First-principles data

r2SCAN-L predicts that ScHfAu4 (C2/m) (+1.5% shear strain between [001] and [010]) has a density of electronic states g(E) within roughly 0.2 eV on either side of the Fermi level of 0.228 states/eV per atom.
GGA-PBEsol gives Pt5IrWTa (Amm2) a K0 of 311 GPa.
rev-vdW-DF2 gives bismuth selenobromide (P21/m) an average volume per atom of 31.9 Å³/atom.
rev-vdW-DF2 predicts that W3S2Se2Te2 (P3m1) (4% unlike-species pairs, P3m1 ordering) has a formation energy per atom of -0.46 eV/atom.